DFT results

Task: estimate the transition-state theory on r2SCAN+rVV10 (no better than guessing on published processes) result for the initial uptake of HfI4 after the inhibitor 3-hexyne (100 Pa; a layer with a one-molecule gap in each cell wherever it stays) on bare Cu(111) versus amorphous SiO2 with 4.1 OH per nm² (precursor at 10 Pa) (remark: this method missed its lab check on sticking probabilities; first steps on ideal surfaces, not a film's selectivity; one patch of a glass that a learned potential made; the reference surface relaxed to a lower form; the slab has a lower form; this approach missed its lab check on selectivity; uptake on Cu(111) may be too high).
Answer: log10 of the Cu(111)/SiO2 uptake rate ratio at 250 °C 0.0 and log10 of the Cu(111)/SiO2 uptake rate ratio at 350 °C 0.0